First-principles data

ωB97M-V/SMD//B3LYP-D4 with no outer waters run on [VF3(OH)(H2O)2]⁻ in aqueous solution, distorted octahedral, triplet finished: lowest V–F WBI = 0.45, V–F Wiberg bond index (highest value) = 0.49, WBO(V–OH) = 0.69, V–Ow Wiberg bond index (min) = 0.19, max Wiberg BO for V–aqua bonds = 0.22